We ran r2SCAN meta-GGA on Mn2FeSb2 (P3m1, no. 156) and found that its mean atomic volume is 18.4 Å³ per atom.

We ran r2SCAN meta-GGA on Gd2Pt2Pb (P4/mbm) and found that its formation energy from the elements is -1.09 eV atom⁻¹.

We ran DFT (PBE) on AlSiB6 (Cmmm, no. 65) and found that its net magnetic moment μ is 0.00 Bohr magnetons per atom.

When Sr4Ni3O9 (P-6, no. 174) is calculated with r2SCAN meta-GGA, the density is 5.34 g/cm^3 and the cohesive energy (E_coh) is 4.95 eV atom⁻¹.

When Mn4AsBr5 (C2/m, no. 12) is calculated with r2SCAN+U+rVV10, the mean atomic volume is 24.5 Å³ per atom.

When KBPO4F (Cc, no. 9) is calculated with HSE06 hybrid DFT, the theoretical minimum direct energy gap is 8.70 eV.

When CaSiB2O6 (P1, no. 1) is calculated with HSE06 hybrid DFT, the theoretical band gap is 7.14 eV.

When Rb2Ti(BO3)2 (R-3m, no. 166) (no spin) is calculated with r2SCAN+rVV10, the theoretical minimum direct energy gap is 2.31 eV.

When K3Mg4Se4Br3 (Amm2, no. 38) is calculated with r2SCANh, the mean atomic volume is 29.9 Å³ per atom.

We ran r2SCAN meta-GGA on KReO2F4 (P-421m) and found that its r2SCAN electronic dielectric constant is 2.16.

When TiWCo2Si2 (I-42d, no. 122) is calculated with r2SCAN meta-GGA, the density is 8.07 g/cm^3 and the cohesive energy (E_coh) is 5.77 eV atom⁻¹.

We ran r2SCAN meta-GGA on LaRhPtGeSi (P4/nmm, no. 129) and found that its mean atomic volume is 18.5 Å³ per atom.